AlAs (space group F4̄3m, #216), Frank partial bounding an intrinsic stacking fault, b = 1/3⟨111⟩, ξ = ⟨110⟩, SF plane (111), best core geometry from the search, dipole configuration under periodic boundary conditions, core spacing 17 Å | HSE06 on r2SCAN geometries (remark: not checked against measurements; a split core, whose energy depends on the cell) | total energy per unit length of dislocation line, E_core + Eel + ESF, Al/As core average 1.036 eV/Å
AsIn (space group F4̄3m, #216), Lomer dislocation, Burgers vector 1/2⟨110⟩, line along ⟨110⟩, glide plane (001), core structure: 5/7 ring, dipole array with cores 21 Å apart | HSE06 on r2SCAN geometries (remark: not checked against measurements; the cell has little or no gap, so it may not be converged; an electronic state is unsure; the crystal between the cell's cores is strongly sheared) | dislocation line energy (core + elastic), average of the As and In cores 0.857 eV/Å
ZnTe (space group F-43m), Lomer edge dislocation, Burgers vector 1/2⟨110⟩, line along ⟨110⟩, glide plane (001), lowest core structure found, dipole array with cores 21 Å apart | dielectric-dependent r2SCAN hybrid on r2SCAN geometries (remark: not checked against measurements; the crystal between the cell's cores is strongly sheared) | dislocation line energy (core + elastic), average of the Te and Zn cores 0.919 eV/Å
GaAs (space group F-43m), perfect 60° dislocation, Burgers vector 1/2⟨110⟩, line along ⟨110⟩, glide plane (111), core structure: Ga core: glide set, with a 5/7 ring and a single period; As core: glide set, with a 5/7 ring and its core atoms paired along the line, dipole array with cores 20 Å apart | HSE06 on r2SCAN geometries (remark: not checked against measurements) | dislocation line energy (core + elastic), average of the As and Ga cores 0.983 eV/Å
InN (space group P6₃mc, #186), 90° Shockley partial dislocation on the basal plane, dislocation with 1/3⟨1-100⟩ Burgers vector on the (0001) slip plane, line parallel to ⟨11-20⟩, core configuration of lowest energy found, periodic dipoles with 12 Å between cores | DFT (r2SCAN) (remark: not checked against measurements; the cell has little or no gap, so it may not be converged; a split core, whose energy depends on the cell) | total energy per unit length of dislocation line, E_core + Eel + ESF, In/N core average 0.758 eV/Å
Ag (space group Fm-3m), 1/2⟨110⟩ 60° dislocation, Burgers vector 1/2⟨110⟩, line along ⟨110⟩, glide plane (111), dipole array with cores 25 Å apart | r2SCAN on PBEsol geometries (remark: not checked against measurements) | E_core + Eel per unit length of dislocation 0.375 eV/Å
Al (space group Fm3̄m, #225), Lomer dislocation, Burgers vector 1/2⟨110⟩, line along ⟨110⟩, glide plane (001), core structure: compact, dipole array with cores 42 Å apart | DFT (PBEsol) (remark: not checked against measurements) | E_core + Eel per unit length of dislocation 0.764 eV/Å | dislocation excess volume per unit length 10.8 Å³/Å
ZnO (space group P63mc), basal 90° Shockley partial, Burgers vector 1/3⟨1-100⟩, line along ⟨11-20⟩, glide plane (0001), lowest core structure found, dipole array with cores 15 Å apart | HSE06 on r2SCAN geometries (remark: not checked against measurements; the cell has little or no gap, so it may not be converged; a split core, whose energy depends on the cell; an electronic state is unsure) | total energy per unit length of dislocation line, E_core + Eel + ESF, O/Zn core average 0.802 eV/Å
CdTe (space group F4̄3m, #216), Shockley partial of 30° character, Burgers vector 1/6⟨112⟩, line along ⟨110⟩, glide plane (111), core structure: glide set, unreconstructed, dipole array with cores 22 Å apart | HSE06 on r2SCAN geometries (remark: not checked against measurements) | total energy per unit length of dislocation line, E_core + Eel + ESF, Cd/Te core average 0.208 eV/Å
BP (space group F-43m), perfect 60° dislocation, Burgers vector 1/2⟨110⟩, line along ⟨110⟩, glide plane (111), core structure: glide set, with a 5/7 ring and a single period, dipole array with cores 16 Å apart | dielectric-dependent r2SCAN hybrid on r2SCAN geometries (remark: not checked against measurements; the cell has little or no gap, so it may not be converged; an electronic state is unsure) | dislocation line energy (core + elastic), average of the B and P cores 2.132 eV/Å
SeZn (space group F4̄3m, #216), Shockley partial of 30° character, 1/6⟨112⟩(111) slip system, line along ⟨110⟩, most stable core structure found, dipole array with a core–core distance of 19 Å | HSE06 on r2SCAN geometries (remark: not checked against measurements) | total energy per unit length of dislocation line, E_core + Eel + ESF, Se/Zn core average 0.299 eV/Å
Nb (space group Im3̄m, #229), 71° mixed dislocation with Burgers vector 1/2⟨111⟩, Burgers vector b = 1/2⟨111⟩, line direction ξ = ⟨111⟩, glide on (110), dipole supercell, d_core–core = 23 Å | RPBE on PBEsol geometries (remark: not checked against measurements) | E_core + Eel per unit length of dislocation 0.592 eV/Å
AsB (space group F4̄3m, #216), Shockley partial of 30° character, Burgers vector 1/6⟨112⟩, line along ⟨110⟩, glide plane (111), core structure: glide set, with its core atoms paired along the line, dipole array with cores 16 Å apart | HSE06 on r2SCAN geometries (remark: not checked against measurements) | total energy per unit length of dislocation line, E_core + Eel + ESF, As/B core average 0.691 eV/Å
GaSb (space group F-43m), Frank partial of vacancy type, Burgers vector 1/3⟨111⟩, line along ⟨110⟩, fault plane (111), lowest core structure found, dipole array with cores 18 Å apart | dielectric-dependent r2SCAN hybrid on r2SCAN geometries (remark: not checked against measurements; a split core, whose energy depends on the cell) | total energy per unit length of dislocation line, E_core + Eel + ESF, Ga/Sb core average 0.718 eV/Å
C (space group Fd3̄m, #227), Frank partial bounding an intrinsic stacking fault, b = 1/3⟨111⟩, ξ = ⟨110⟩, SF plane (111), best core geometry from the search, dipole configuration under periodic boundary conditions, core spacing 11 Å | HSE06 on r2SCAN geometries (remark: not checked against measurements; a split core, whose energy depends on the cell) | E_core + Eel + ESF per unit length of dislocation 3.537 eV/Å
Zr (space group P6₃/mmc, #194), ⟨a⟩-type edge dislocation on the prismatic plane, slip vector 1/3⟨11-20⟩, slip plane (11̄00), line sense [0001], supercell with a ±b pair spaced 25 Å apart | RPBE on PBEsol geometries (remark: not checked against measurements) | E_core + Eel per unit length of dislocation 0.704 eV/Å